Computed values

When the breakup of surface-bound CH3OH into adsorbed CH3 and OH fragments on the (110) face of molybdenum already carrying 2.9 (CH3)3CN per square nanometer (cell cross-section 1.75 nm^2) is calculated with r²SCAN+rVV10//rev-vdW-DF2 (remark: the same calculation in rev-vdW-DF2 missed its lab check on clean surfaces' barriers; a structure isn't fully relaxed; a lower path, on which other bonds change too, may exist; the clean surface's cell may differ in width), the transition-state energy relative to that on the clean surface, both referenced to the gas phase is 0.35 eV.
We ran ωB97X-D3(BJ) on the protolytic elimination of CH3CHCH2 from Pt(CH2CHCH2)2 + CH3SH to form Pt(CH2CHCH2)(CH3S) in the gas phase and found that its length of the reacting Pt–C bond in the first reactant is 2.11 Å, its Pt–C Mayer bond order in the first reactant (reacting bond) is 1.77, its Hirshfeld partial charge on the Pt atom of the first reactant is 0.27 e, its H–S bond length (reacting bond, second reactant) is 1.34 Å and its Mayer's bond order for the reacting hydrogen-sulfur bond in the second-listed reactant is 0.98.
We ran PBEsol on Y interface diffusion at the Rh(111) ∥ α-quartz SiO2(0001) CSL interface (O-terminated) (13:4 supercell match, relative rotation 13.9°, with the strain (-1.5% and -1.5%) applied to SiO2) (remark: the same calculation in r2SCAN missed its lab check; an idealized interface; metastable, as the host can rebuild around the defect; the defect probably lies lower away from the interface) and found that its minimum activation energy over directions, referenced to bulk diffusion is 0.27 eV and its E_a,gb(min) − E_a,bulk + ΔE_seg is -4.66 eV.
We ran RPBE + transition-state theory with a kT/h prefactor on an O vacancy near the interface of HfO2/SiO2 on Si0.75Ge0.25(001) strained to Si (0.7 Å into the amorphous SiO2 from interface 1, the upper (001) face of Si0.75Ge0.25 against SiO2, total charge 0, reaction: Si-Si + H2O → Si-OH + H-Si) (remark: one path at one site in one model; not checked against measurements) and found that its log10 of the ZPE-corrected forward rate constant in s⁻¹ at 125 °C is 7.2, its log10 of the ZPE-corrected forward rate constant in s⁻¹ at 400 °C is 9.8, its decadic logarithm of the ZPVE-corrected rate constant of the reverse reaction in s⁻¹ at 125 °C is -11.2 and its decadic logarithm of the ZPVE-corrected rate constant of the reverse reaction in s⁻¹ at 400 °C is -1.1.
When a freestanding 3.95-nm-thick (110)-oriented thin film of Ir [Fm-3m, No. 225] (thickness of 29 atomic planes) is calculated with PBEsol on rescaled r²SCAN geometries (remark: not checked against measurements), the energy per atom relative to the bulk crystal at 0 K is 0.150 eV atom⁻¹ and the excess energy normalized by the nominal surface area at 0 K is 3.35 J/m^2.
When the transition state of the gas-phase ligand exchange Mo(N(CH3)2)4 + AlH3 → MoH(N(CH3)2)3 + AlH2(N(CH3)2) (singlet path, step 2 of 2) is calculated with ωB97X-D3(BJ), the separation of the aluminum and nitrogen atoms between which the reaction forms a bond is 1.89 Å and the MBO(Al–N) for the bond formed during the reaction is 0.71.
When the bimolecular gas-phase exchange NbHCl4 + SiH4 → NbH2Cl3 + SiH3Cl is calculated with transition-state theory with Eckart tunneling on PBE0-D3(BJ)//ωB97X-D3(BJ) (remark: not checked against measurements), the log₁₀ of the rate coefficient in cm³ molecule⁻¹ s⁻¹ at 100 °C in the high-pressure limit is -24.6, the log₁₀ of the rate coefficient in cm³ molecule⁻¹ s⁻¹ at 200 °C in the high-pressure limit is -22.3, the log₁₀ of the rate coefficient in cm³ molecule⁻¹ s⁻¹ at 300 °C in the high-pressure limit is -20.7 and the log₁₀ of the rate coefficient in cm³ molecule⁻¹ s⁻¹ at 400 °C in the high-pressure limit is -19.6.
When SnSSe(S-Sn-Se)/SnSe2 on sliding AbC AcB → AbC BaC, SnSSe on top and its atoms listed from the bottom (stacking written from the bottom layer up, anion sites capitalized, lattice mismatch fully accommodated by strain) is calculated with optB86b-vdW (remark: not checked against measurements; sensitive to the choice of valence shells), the E_b in AbC BaC stacking is 20.88 meV/Å², the ΔE_slide out of the AbC BaC stacking configuration is 25.94 meV per unit cell, the sliding energy barrier per unit area, starting from AbC BaC stacking is 2.086 meV/Å², the ΔE_slide out of the AbC AcB stacking configuration is 20.26 meV per unit cell and the maximum restoring shear stress for interlayer sliding away from AbC BaC stacking is 480 MPa.
When a V(Al) center in rhombohedral LaAlO3 [R-3c, No. 167] (total spin moment of 0 μB in the -1 charge state and 1 μB in the -2 charge state) is calculated with HISS (remark: one charge is never the lowest (negative U); one vibration describes it poorly; such barriers missed their lab check, and real ones can be far lower), the classical barrier for hole capture at charge state -2 (configuration-coordinate diagram) is 0.75 eV.
When a parallel bilayer of GaSe sliding from AbbA BccB to AbbA CaaC stacking (under a vertical pressure of 2 GPa, sites lettered from the bottom, anions in capitals) is calculated with r²SCAN+rVV10 (remark: not checked against measurements), the shear-type domain boundary energy (Frenkel-Kontorova) is 1.013 eV/nm, the E_DW (tensile wall, FK model) is 1.645 eV/nm and the tensile domain wall width (Frenkel-Kontorova model) is 4.96 nm.
When chemisorbed S on stepped Rh(211) (1.4 × 10¹⁴ S atoms/cm², lowest-energy position) is calculated with rev-vdW-DF2, the maximum atomic displacement d_max in the host is 0.06 Å and the deformation energy E_def of the host lattice is 0.05 eV.
We ran HSE06 on the F(O)–V(Sc) center in cubic Sc2O3 [Ia-3, No. 206] (global-minimum configuration found for each charge state) (remark: not checked against measurements) and found that its formation energy change ΔE_form at the VBM for defect charge -2 and a -1.5% hydrostatic change in cell volume is 127 meV, its formation energy change ΔE_form at the VBM for defect charge -2 and a +1.5% hydrostatic change in cell volume is -140 meV, its formation energy relative to the unstrained crystal at -2% biaxial strain in the (001) plane, most stable orientation, defect charge -2, Fermi energy at the valence band edge is -34 meV, its formation energy relative to the unstrained crystal at +2% biaxial strain in the (001) plane, most stable orientation, defect charge -2, Fermi energy at the valence band edge is -480 meV, its formation enthalpy change of the defect in charge state -2 with uniaxial loading along [110] to -1% strain, preferred orientation, Fermi energy at the valence-band edge is -40 meV and its formation enthalpy change of the defect in charge state -2 with uniaxial loading along [110] to +1% strain, preferred orientation, Fermi energy at the valence-band edge is -109 meV.
We ran r²SCAN with HSE06 band edges on a Sn(Ga) center in luzonite Ga0.75Al0.25As [P-43m, No. 215] (alloy with ordered site occupancies, growth conditions best suited to forming the defect, μ_Sn − μ_Sn(elemental) = 0 eV, μ_Ga − μ_Ga(elemental) = -0.75 eV) (remark: not checked against measurements) and found that its formation energy at the VBM for charge state +1 is -0.54 eV, its formation energy at the VBM for charge state -1 is 3.29 eV and its defect formation enthalpy with the Fermi energy at midgap is 0.30 eV.
We ran PBEsol on HSE06 geometries on the C(O)–Na(i) center in alpha-quartz SiO2 [P3221, No. 154] (charge 0, spin 1/2, about C1 symmetry, nucleus: C with 3 Si at 1.82 to 1.85 Å, part of the defect and with the most spin) and found that its ¹³C isotropic hyperfine parameter a_iso is 51.3 MHz, its dipolar ¹³C hyperfine coupling constant T (A∥ = a_iso + 2T) is 64.6 MHz and its Voronoi atomic spin population ρ is 0.771 electrons.
When the gas-phase reaction Ru(cyclo[CHCHCHCHN])(EtCp) + Si(NH2)4 → Ru(cyclo[CHCHCHCHN])(NH2) + Si(NH2)3(cyclo[C(CH2CH3)CHCHCHCH]) (second reactant: a molecular model of an amino group; surface modeled: silicon nitride) is calculated with r²SCAN-D4//ωB97X-D3(BJ) (remark: not checked against measurements), the TS enthalpy at 298 K relative to separated reactants (singlet pathway, step 2 of 2) is 214.1 kJ/mol.
We ran r2SCAN on the Sc(Ga)–Si(Ga) center in GaN (charge +1, C1 symmetry, local vibrational mode: the 5th highest of 7, in a phonon gap) and found that its proportion of the vibrational mode's kinetic energy localised on the silicon of the defect is 0.39, its squared amplitude of the normalized mass-weighted eigenvector on a Sc atom close to the defect is 0.10, its fraction of the mode's kinetic energy on one N atom 1.77 Å from the defect Si atom is 0.10, its fraction of the mode's kinetic energy on one N atom 1.78 Å from the defect Si atom is 0.07, its fraction of the mode's kinetic energy on one N atom 1.75 Å from the defect Si atom is 0.06 and its fraction of the mode's kinetic energy on one N atom 1.79 Å from the defect Si atom is 0.05.
We ran r2SCAN on MgZnO2 (Pmc21) with Sb replacing 6.25% of the Mg atoms, i.e. 1.3×10²¹ Sb atoms per cm³ (ordered alloy, periodic neutral dopants, undoped r2SCAN lattice, site symmetry m, no SOC) (remark: not checked against measurements; another form is close in energy, and other methods may prefer it) and found that its mean position of the Sb p level within the conduction band, referenced to E_v is 4.60 eV, its bottom of the Sb p level in the conduction band (above the valence band edge) is 4.05 eV, its top of the Sb-p-derived conduction-band states above the valence band maximum is 5.44 eV, its filling of the Sb p level in the conduction band is 0.0 % and its share on Sb of the Sb p level in the conduction band is 33 %.
We ran r2SCAN on Al-terminated θ-CuAl2(001)/O-terminated α-quartz SiO2(0001) coincidence interface with Ru on the Al site (substituting for Al 3.5 Å from the interface plane, one solute atom per 1.08 nm², matched at 3:5 surface cells, rotated by 15°, SiO2 strained by 3.5% and -0.4%) (remark: not checked against measurements; an idealized interface, with no sites tried inside the SiO2; the partner has distorted; a lower, rearranged form isn't counted; may depend strongly on the coverage) and found that its segregation energy E_seg (zero: solute substituting in bulk CuAl2, negative: bound) is -0.32 eV.
We ran HSE06 on r²SCAN+rVV10 geometries on polar orthorhombic (Pca21) HfO2 with Ca on 3.12% of the cation sites and Mo on 3.12% of the cation sites (stress-free, one quasi-random Hf30CaMoO64 cell, uniform polarization reversal through the tetragonal structure) and found that its calculated band gap E_g (at the transition state) is 3.45 eV.
When the C(P)–C(P) center in InP (charge +1, spin 1/2, about Cs symmetry, nucleus: C with 1 C at 1.26 Å and 1 In at 2.35 Å, part of the defect, 4.14 Å from the atom with the most spin) is calculated with r²SCAN on HSE06 geometries (remark: this charge is never the stable one), the Voronoi atomic spin population ρ is -0.002 electrons.
When Cl transfer to the surface (SiHCl3* → SiHCl2* + Cl*) on the Si-terminated (112) slab of tetragonal MoSi2 with a preadsorbed I layer of 5.6 atoms nm⁻² (cell cross-section 1.24 nm^2) is calculated with rev-vdW-DF2 (remark: this method missed its lab check on clean surfaces' barriers; the barrier may be too high, as the path starts above the reactants' lowest state; the surface itself rearranges; the layer rearranges into a higher form than its reference, and a lower one may exist; the search may have missed a lower arrangement of the layer), the saddle-point energy with respect to the gaseous reactant is 1.38 eV.
We ran HSE06 on r²SCAN+rVV10 geometries on Be-Ge co-doped h-BN-like GaN (12.5% Be, 12.5% Ge of cation sites), constrained to be planar (0 GPa, Ga36Be6Ge6N48 quasirandom supercell, single configuration) (remark: this method missed its lab check) and found that its calculated band gap E_g (counting any defect levels) is 2.18 eV.
We ran TASK on r²SCAN geometries on In2O3 (Ia-3) with Mo on 3.12% of the In sites (9.5×10²⁰ cm⁻³) (periodic array of neutral dopants, site beside 6 O, at the undoped r2SCAN lattice, site symmetry -3, no spin-orbit coupling) (remark: not checked against measurements; another form is close in energy, and other methods may prefer it) and found that its CB velocity ratio (doped/undoped, corrected for zone folding, at the E_F expected for 1 e⁻ per dopant) is 0.98, its Bloch character of the unfolded conduction band at the filling level for one electron per dopant atom is 97 %, its proportion of conduction-band wavefunction weight on Mo sites at E_F assuming one electron per dopant is 1.1 % and its conduction-band character from the original atom on the dopant site before substitution, at the one-electron-per-dopant Fermi level is 1.7 %.
When an isolated slab with 6 metal-atom layers built from bulk P21/c Hf0.5Zr0.5O2 in the (001) orientation (Hf and Zr on alternating planes, 2×1 lateral cell, bare faces, 1 Ca_Hf + 1 V_O in each 53 Å² cell, dopants in the first subsurface cation plane of the face that had the lower vacuum level prior to doping) is calculated with r²SCAN+rVV10 (remark: not checked against measurements), the mean Ca ECoN is 5.0, the average Ca–ligand distance in the first coordination shell is 2.288 Å, the average Bader effective charge of Ca is 1.59 e, the separation of the closest Ca–V_O pair is 2.26 Å and the mean bond-vector change far from the dopant atoms is 0.04 Å.